First-principles data

Q: What does MEAM (force field) give for L12 TiPd3 in Pm-3m, #221 (ε_[111] = +3%, uniaxial)?
A: The E_strained − E_unstrained is 7.859 meV/atom and the tension-positive uniaxial stress is 5.579 GPa.

Q: What does rigid-ion Morse (force field) give for trigonal Mg2SiO4 in P-3m1, #164 (ε_[1-100] = -2.4%, uniaxial)?
A: The E_strained − E_unstrained is 2.268 meV/atom and the tension-positive uniaxial stress is -2.947 GPa.

Task: estimate the PBEsol result for 3R-CuAlO2 ((10-10) plane strained biaxially by +2%).
Answer: E_strained − E_unstrained 11.00 meV/atom and mean in-plane stress σ∥ (positive = tensile) 8.845 GPa

Q: What does PBEsol give for trigonal InGaAlN3 in P3m1, #156 ((11-20) plane strained biaxially by -2%)?
A: The E_strained − E_unstrained is 11.26 meV/atom and the mean in-plane stress σ∥ (positive = tensile) is -7.210 GPa.

Q: What does MACE-MPA-0 (machine-learned potential) give for CsZn4P3 in P4/mmm (+2.4% uniaxial strain along [001])?
A: The E_strained − E_unstrained is 1.258 meV/atom and the tension-positive uniaxial stress is 0.753 GPa.

Task: estimate the r2SCAN result for scheelite-type BaWO4 in I41/a (+2% biaxial strain in the (001) plane).
Answer: E_strained − E_unstrained 4.355 meV/atom and mean in-plane stress σ∥ (positive = tensile) 2.004 GPa

Task: estimate the SevenNet-0 (machine-learned potential) result for NbVW in P-3m1 (+3.6% shear strain between [0001] and [1-100]).
Answer: E_strained − E_unstrained 2.829 meV/atom and shear stress 1.575 GPa

Q: What does LAK give for cubic TiMnRhGe in F-43m, #216 ((001) plane strained biaxially by -1.6%)?
A: The E_strained − E_unstrained is 8.674 meV/atom and the mean in-plane stress σ∥ (positive = tensile) is -6.367 GPa.

Q: What does HISS give for TiMoGeC3 in P3m1 (+1.6% biaxial strain in the (0001) plane, other dimensions held)?
A: The E_strained − E_unstrained is 10.39 meV/atom and the mean in-plane stress σ∥ (positive = tensile) is 8.202 GPa.

Q: What does r2SCAN give for orthorhombic CaCdZn2S4 in Amm2, #38 (ε_[100] = -0.75%, uniaxial)?
A: The E_strained − E_unstrained is 0.257 meV/atom and the tension-positive uniaxial stress is -0.472 GPa.

Task: estimate the r2SCAN result for rock-salt ZnO in Fm-3m (+0.5% uniaxial strain along [001]).
Answer: E_strained − E_unstrained 0.106 meV/atom and tension-positive uniaxial stress 0.694 GPa

Task: estimate the CAM-B3LYP result for cubic In4BiSb3 in P-43m, #215 (ε_[001] = +2.4%, uniaxial).
Answer: E_strained − E_unstrained 3.553 meV/atom

Task: estimate the MACE-MPA-0+D3(BJ) (machine-learned potential) result for monoclinic HgPtCl6 in C2/m, #12 (ε_[001] = +1.5%, uniaxial).
Answer: E_strained − E_unstrained 0.388 meV/atom and tension-positive uniaxial stress 0.322 GPa

Q: What does mBEEF give for half-Heusler TiPtGe in F-43m (+0.75% uniaxial strain along [110])?
A: The E_strained − E_unstrained is 0.332 meV/atom and the tension-positive uniaxial stress is 1.038 GPa.

Q: What does PET-MAD-S 1.6 (machine-learned potential) give for tetragonal Hf5Pt3 in P-4m2, #115 (ε_[001] = +2%, uniaxial)?
A: The E_strained − E_unstrained is 4.868 meV/atom and the tension-positive uniaxial stress is 4.230 GPa.

Q: What does WC give for tetragonal BaSrTe2 in P4/mmm, #123 (ε_[001] = -1%, uniaxial)?
A: The E_strained − E_unstrained is 1.056 meV/atom and the tension-positive uniaxial stress is -0.907 GPa.

Task: estimate the PBEsol result for orthorhombic AcBr2I in Cmcm, #63 (ε_[010] = +3%, uniaxial).
Answer: E_strained − E_unstrained 2.022 meV/atom and tension-positive uniaxial stress 0.561 GPa

Q: What does PET-OMAD-S+D3(BJ) (machine-learned potential) give for palmierite-type Sr3V2O8 ((0001) plane strained biaxially by -3.6%, remaining dimensions unchanged)?
A: The E_strained − E_unstrained is 22.27 meV/atom and the mean in-plane stress σ∥ (positive = tensile) is -8.083 GPa.

Task: estimate the MEAM (force field) result for MoPt2-type VPt2 in Immm, #71 ((001) plane strained biaxially by +2%, remaining dimensions unchanged).
Answer: E_strained − E_unstrained 20.22 meV/atom and mean in-plane stress σ∥ (positive = tensile) 10.60 GPa

Task: estimate the MACE-MPA-0 (machine-learned potential) result for monoclinic Cs2Cd2SnTe4 in C2/m, #12 (ε_[100] = -3%, uniaxial).
Answer: E_strained − E_unstrained 3.460 meV/atom and tension-positive uniaxial stress -0.943 GPa

Q: What does Tersoff (force field) give for 4H-SiC (+3% [0001]/[1-100] shear strain)?
A: The E_strained − E_unstrained is 4.639 meV/atom and the shear stress is 4.779 GPa.

Task: estimate the MACE-MPA-0 (machine-learned potential) result for rhombohedral MgZn3S2Se2 in R3m, #160 (+1% strain along [0001], no Poisson relaxation).
Answer: E_strained − E_unstrained 0.782 meV/atom and tension-positive uniaxial stress 1.092 GPa

Task: estimate the LDA result for trigonal ZrSn2S3Se3 in P3m1, #156 ((0001) plane strained biaxially by -1%).
Answer: E_strained − E_unstrained 2.210 meV/atom and mean in-plane stress σ∥ (positive = tensile) -1.518 GPa

Q: What does PET-OMat-S (machine-learned potential) give for hexagonal TiIrGe in P-6m2, #187 (ε_[0001] = +1.5%, uniaxial)?
A: The E_strained − E_unstrained is 2.861 meV/atom and the tension-positive uniaxial stress is 3.832 GPa.

Q: What does r2SCAN-L give for monoclinic SrTa2O6 in C2/m, #12 (+2.4% [100]/[010] shear strain)?
A: The E_strained − E_unstrained is 1.245 meV/atom and the shear stress is 1.107 GPa.

Task: estimate the PET-OMat-S (machine-learned potential) result for Y2BiO2 in I4/mmm (+4.5% uniaxial strain along [100], other dimensions held).
Answer: E_strained − E_unstrained 16.31 meV/atom and tension-positive uniaxial stress 5.644 GPa

Task: estimate the PBEsol result for monoclinic Si2SnGe in Cc, #9 (+2% strain along [001], no Poisson relaxation).
Answer: E_strained − E_unstrained 4.036 meV/atom and tension-positive uniaxial stress 2.680 GPa

Q: What does r2SCAN give for MgSiO3 post-perovskite in Cmcm (+2% uniaxial strain along [010])?
A: The E_strained − E_unstrained is 3.882 meV/atom and the tension-positive uniaxial stress is 8.153 GPa.

Task: estimate the PBEsol+D3(BJ) result for orthorhombic PbCd4Se5 in Imm2, #44 (+1.8% [100]/[010] shear strain).
Answer: E_strained − E_unstrained 0.150 meV/atom and shear stress 0.096 GPa

Q: What does PBEsol give for B1 AlN ((001) plane strained biaxially by +1%)?
A: The E_strained − E_unstrained is 2.422 meV/atom and the mean in-plane stress σ∥ (positive = tensile) is 4.650 GPa.

Q: What does r2SCAN give for tetragonal CsBe4P3 in P4/mmm, #123 (+2% strain along [100], no Poisson relaxation)?
A: The E_strained − E_unstrained is 3.205 meV/atom and the tension-positive uniaxial stress is 2.936 GPa.

Task: estimate the r2SCAN result for CsRbAu2Te2Se4 in C2 (+1% uniaxial strain along [100], other dimensions held).
Answer: E_strained − E_unstrained 0.387 meV/atom and tension-positive uniaxial stress 0.356 GPa